Calculated properties

Q: What does HSE06 give for MgTi11O20 (Cm, No. 8)?
A: The electronic dielectric constant is 5.12, the optical refractive index is 2.26, the linear birefringence is 0.064, the electronic zero-frequency reflectivity R(0) is 0.150 and the electronic part of the polarisability (α_el) is 52.0 Å³ per formula unit.

Q: What does HSE06 give for wurtz-stannite Li2CdGeO4?
A: The electronic dielectric constant is 3.13, the optical refractive index is 1.77, the linear birefringence is 0.068, the electronic zero-frequency reflectivity R(0) is 0.077 and the electronic part of the polarisability (α_el) is 9.20 Å³ per formula unit.

Q: What does r²SCAN give for Au3P11 (Cm)?
A: The electronic dielectric constant is 13.9, the ε_ionic is 0.47, the optical refractive index is 3.73, the linear birefringence is 0.057, the electronic zero-frequency reflectivity R(0) is 0.333 and the electronic part of the polarisability (α_el) is 53.7 Å³ per formula unit.

Task: estimate the r²SCAN result for zeolite Li-A(BW) (LiAlSiO4·H2O).
Answer: electronic dielectric constant 2.33, ε_ionic 3.66, optical refractive index 1.53, linear birefringence 0.030, electronic zero-frequency reflectivity R(0) 0.044 and electronic part of the polarisability (α_el) 7.74 Å³ per formula unit

Task: estimate the r²SCAN result for TlCu2TaS4 (Ama2, No. 40) (remark: has imaginary modes).
Answer: electronic dielectric constant 6.00, optical refractive index 2.45, linear birefringence 0.143, electronic zero-frequency reflectivity R(0) 0.177, electronic part of the polarisability (α_el) 28.1 Å³ per formula unit and wavenumber of the highest-lying longitudinal polar phonon 436 1/cm

Q: What does r2SCAN+U and HSE06 give for ZnMn3O7 (R-3, No. 148)?
A: The electronic dielectric constant is 5.68, the ε_ionic is 6.92, the optical refractive index is 2.38, the linear birefringence is 0.752, the electronic zero-frequency reflectivity R(0) is 0.167 and the electronic part of the polarisability (α_el) is 17.1 Å³ per formula unit.

Task: estimate the HSE06 result for Ba3VS5 (Pnma).
Answer: electronic dielectric constant 5.45, optical refractive index 2.33, linear birefringence 0.045, electronic zero-frequency reflectivity R(0) 0.160 and electronic part of the polarisability (α_el) 35.2 Å³ per formula unit

Task: estimate the r2SCAN+U and HSE06 result for MnCrF4 (P21/c).
Answer: electronic dielectric constant 2.34, ε_ionic 4.44, optical refractive index 1.53, linear birefringence 0.019, electronic zero-frequency reflectivity R(0) 0.044 and electronic part of the polarisability (α_el) 5.78 Å³ per formula unit

Task: estimate the HSE06 result for Be2SeS (I-42d, No. 122).
Answer: electronic dielectric constant 5.26, optical refractive index 2.29, linear birefringence 0.001, electronic zero-frequency reflectivity R(0) 0.154 and electronic part of the polarisability (α_el) 8.82 Å³ per formula unit

Q: What does r²SCAN give for RbSn2(PO4)3 (R-3, No. 148)?
A: The electronic dielectric constant is 2.78, the ε_ionic is 3.94, the optical refractive index is 1.67, the linear birefringence is 0.027, the electronic zero-frequency reflectivity R(0) is 0.062 and the electronic part of the polarisability (α_el) is 21.4 Å³ per formula unit.

Q: What does r²SCAN give for Cu2InAlSe3S (P1, No. 1)?
A: The electronic dielectric constant is 8.07, the ε_ionic is 2.49, the optical refractive index is 2.84, the linear birefringence is 0.048, the electronic zero-frequency reflectivity R(0) is 0.230 and the electronic part of the polarisability (α_el) is 29.7 Å³ per formula unit.

Task: estimate the HSE06 result for NbV2O6 (P1).
Answer: electronic dielectric constant 5.35, optical refractive index 2.31, linear birefringence 0.148, electronic zero-frequency reflectivity R(0) 0.157 and electronic part of the polarisability (α_el) 14.6 Å³ per formula unit

Task: estimate the HSE06 result for Mg3BiSb (P3m1).
Answer: electronic dielectric constant 13.3, optical refractive index 3.64, linear birefringence 0.248, electronic zero-frequency reflectivity R(0) 0.324 and electronic part of the polarisability (α_el) 25.6 Å³ per formula unit

Task: estimate the HSE06 result for Cr2(CN2)3 (R-3c, No. 167).
Answer: electronic dielectric constant 5.59, optical refractive index 2.37, linear birefringence 1.058, electronic zero-frequency reflectivity R(0) 0.165 and electronic part of the polarisability (α_el) 17.6 Å³ per formula unit

Task: estimate the HSE06 result for SrZnO2 (Pna2_1, No. 33).
Answer: electronic dielectric constant 3.33, optical refractive index 1.83, linear birefringence 0.044, electronic zero-frequency reflectivity R(0) 0.085 and electronic part of the polarisability (α_el) 6.55 Å³ per formula unit

Task: estimate the r2SCAN and r2SCAN+rVV10 result for AgAlSe2 (P-4m2).
Answer: electronic dielectric constant 6.13, ε_ionic 2.14, optical refractive index 2.48, linear birefringence 0.110, electronic zero-frequency reflectivity R(0) 0.180 and electronic part of the polarisability (α_el) 14.6 Å³ per formula unit
Experimentally, AgAlSe2 (chalcopyrite, I-42d) has a refractive index of 2.47.

Task: estimate the HSE06 result for Cs3W2Cl9 (P6_3/mmc, No. 194).
Answer: electronic dielectric constant 3.12, optical refractive index 1.77, linear birefringence 0.135, electronic zero-frequency reflectivity R(0) 0.077 and electronic part of the polarisability (α_el) 40.1 Å³ per formula unit

Q: What does HSE06 give for Ba2InAlO5 (Imma, No. 74)?
A: The electronic dielectric constant is 3.60, the optical refractive index is 1.90, the linear birefringence is 0.056, the electronic zero-frequency reflectivity R(0) is 0.096 and the electronic part of the polarisability (α_el) is 15.3 Å³ per formula unit.

Task: estimate the PBEsol+U result for CuMnPdO4 (Imma, No. 74).
Answer: electronic dielectric constant 18.9, ε_ionic 3.82, optical refractive index 4.34, linear birefringence 0.840, electronic zero-frequency reflectivity R(0) 0.391 and electronic part of the polarisability (α_el) 15.6 Å³ per formula unit

Task: estimate the r2SCAN+rVV10 and HSE06 result for Ba2MnS3 (Pnma, No. 62).
Answer: electronic dielectric constant 4.83, ε_ionic 6.10, optical refractive index 2.20, linear birefringence 0.038, electronic zero-frequency reflectivity R(0) 0.140 and electronic part of the polarisability (α_el) 21.6 Å³ per formula unit

Q: What does r²SCAN give for AlSnSbO6 (P-31c, No. 163)?
A: The electronic dielectric constant is 3.92, the ε_ionic is 7.27, the optical refractive index is 1.98, the linear birefringence is 0.052, the electronic zero-frequency reflectivity R(0) is 0.108 and the electronic part of the polarisability (α_el) is 11.3 Å³ per formula unit.

Q: What does HSE06 give for TlF3 (Pnma, No. 62)?
A: The electronic dielectric constant is 3.11, the optical refractive index is 1.76, the linear birefringence is 0.074, the electronic zero-frequency reflectivity R(0) is 0.076 and the electronic part of the polarisability (α_el) is 4.94 Å³ per formula unit.

Task: estimate the r2SCAN and r2SCAN+rVV10 result for Mg2TeS (R3m, No. 160).
Answer: electronic dielectric constant 4.50, ε_ionic 2.63, optical refractive index 2.12, linear birefringence 0.020, electronic zero-frequency reflectivity R(0) 0.129 and electronic part of the polarisability (α_el) 14.2 Å³ per formula unit

Task: estimate the r2SCAN and HSE06 result for beta-Gd2B4O9.
Answer: electronic dielectric constant 3.36, ε_ionic 7.87, optical refractive index 1.83, linear birefringence 0.040, electronic zero-frequency reflectivity R(0) 0.086 and electronic part of the polarisability (α_el) 14.9 Å³ per formula unit

Q: What does r²SCAN give for SrTi4(AsO4)6 (R-3, No. 148)?
A: The electronic dielectric constant is 3.73, the ε_ionic is 13.5, the optical refractive index is 1.93, the linear birefringence is 0.005, the electronic zero-frequency reflectivity R(0) is 0.101 and the electronic part of the polarisability (α_el) is 56.1 Å³ per formula unit.

Q: What does r²SCAN give for Pb8Cd(BO3)6 (R-3)?
A: The electronic dielectric constant is 3.98, the ε_ionic is 13.4, the optical refractive index is 2.00, the linear birefringence is 0.147, the electronic zero-frequency reflectivity R(0) is 0.111 and the electronic part of the polarisability (α_el) is 60.6 Å³ per formula unit.

Q: What does HSE06 give for ZnGeSe2 (P3m1)?
A: The electronic dielectric constant is 9.91, the optical refractive index is 3.15, the linear birefringence is 0.236, the electronic zero-frequency reflectivity R(0) is 0.268 and the electronic part of the polarisability (α_el) is 16.5 Å³ per formula unit.

Q: What does r2SCAN+rVV10 and HSE06 give for MnH2C6O4S (C2/c, No. 15)?
A: The electronic dielectric constant is 3.00, the ε_ionic is 1.63, the optical refractive index is 1.73, the linear birefringence is 0.344, the electronic zero-frequency reflectivity R(0) is 0.072 and the electronic part of the polarisability (α_el) is 16.2 Å³ per formula unit.

Task: estimate the r2SCAN+U and HSE06 result for CaY2MoO6 (P1, No. 1).
Answer: electronic dielectric constant 4.00, ε_ionic 10.2, optical refractive index 2.00, linear birefringence 0.080, electronic zero-frequency reflectivity R(0) 0.111 and electronic part of the polarisability (α_el) 16.3 Å³ per formula unit

Task: estimate the HSE06 result for CeScO3 (Pnma).
Answer: electronic dielectric constant 4.43, optical refractive index 2.10, linear birefringence 0.013, electronic zero-frequency reflectivity R(0) 0.127 and electronic part of the polarisability (α_el) 8.37 Å³ per formula unit

Q: What does r²SCAN give for Ba3SnTa2O9 (P-3m1, No. 164) (remark: has imaginary modes)?
A: The electronic dielectric constant is 5.10, the optical refractive index is 2.26, the linear birefringence is 0.072, the electronic zero-frequency reflectivity R(0) is 0.149, the electronic part of the polarisability (α_el) is 31.9 Å³ per formula unit and the wavenumber of the highest-lying longitudinal polar phonon is 800 1/cm.

Q: What does HSE06 give for Sr2Fe(BO3)2 (C2/m, No. 12)?
A: The electronic dielectric constant is 3.13, the optical refractive index is 1.77, the linear birefringence is 0.089, the electronic zero-frequency reflectivity R(0) is 0.077 and the electronic part of the polarisability (α_el) is 12.7 Å³ per formula unit.